Simulation summary

Task: estimate the PBEsol on HSE06 geometries result for substitutional Lu on the Hf site adjacent to substitutional Sc on the Hf site (LuHf–ScHf) in monoclinic HfO2 in P21/c, monoclinic (charge -1, spin 1/2, about C1 symmetry, nucleus: O with 3 Hf at 2.04 to 2.19 Å, 2.71 Å from the atom with the most spin) (remark: this charge is never the stable one).
Answer: ¹⁷O A_iso -6.96 MHz, axial component of the ¹⁷O hyperfine tensor, (A∥ − A_iso)/2 -11.6 MHz and Voronoi spin population of the atom 0.073 electrons